{"compound": "LuRhPdBi", "space_group": "F4̄3m, no. 216", "method": "DFT (r2SCAN)", "net moment [μB/atom]": 0.00}
{"compound": "ZrCrH₈", "space_group": "I4̄, no. 82", "method": "DFT (r2SCAN)", "density [g/cm³]": 3.41, "energy above competing phases [meV/atom]": 121, "cohesive energy [eV/atom]": 2.86}
{"compound": "MnFe5Zr2F25", "space_group": "Pmm2", "method": "DFT (r2SCAN)", "volume [Å³/atom]": 15.6}
{"compound": "α-MgH2", "space_group": "P42/mnm", "method": "r2SCANh", "calculated band gap [eV]": 5.03}
{"compound": "Li₂AgCuO₂", "space_group": "Fmmm, no. 69", "method": "DFT (r2SCAN)", "calculated band gap [eV]": 1.64}
{"compound": "ScCoGeH₂", "space_group": "P6̄m2, no. 187", "method": "r2SCAN+rVV10", "volume [Å³/atom]": 10.4}
{"compound": "cesium cadmium chloride", "space_group": "P4/mmm, no. 123", "method": "DFT (r2SCAN)", "electronic permittivity": 3.16}
{"compound": "CsAgCdSe2", "space_group": "Cmme", "method": "hybrid DFT (HSE06)", "calculated band gap [eV]": 2.56}
{"compound": "K₂PdTe₂", "space_group": "Immm, no. 71", "method": "DD-r2SCANH with spin-orbit coupling", "excess of the least direct gap over the band gap by DD-r2SCANH [eV]": 0.97}
{"compound": "Zr3Co4NiB2", "space_group": "P4/mbm", "method": "DFT (r2SCAN)", "net moment [μB/atom]": 0.34}
{"compound": "LuRu₂C₂", "space_group": "R3̄m, no. 166", "system": "without spin polarization", "method": "DFT (r2SCAN)", "volume [Å³/atom]": 12.7}
{"compound": "GdPt3B", "space_group": "P4mm", "method": "DFT (r2SCAN)", "density [g/cm³]": 15.65, "energy above competing phases [meV/atom]": -60, "cohesive energy [eV/atom]": 6.43, "states at Fermi level [per eV per atom]": 0.15}
{"compound": "Si₂CNF", "space_group": "P3m1, no. 156", "method": "r2SCAN+rVV10", "calculated band gap [eV]": 2.95}
{"compound": "zinc phosphorus trisulfide", "space_group": "P1̄, no. 2", "method": "r2SCAN+rVV10", "net moment [μB/atom]": 0.00}
{"compound": "LiAuF₂", "space_group": "P4₂/mcm, no. 132", "method": "DFT (r2SCAN)", "energy of formation [eV/atom]": -1.86}
{"compound": "AgNbS₂", "space_group": "P6₃/mmc, no. 194", "method": "DFT (r2SCAN)", "calculated band gap [eV]": 0.13}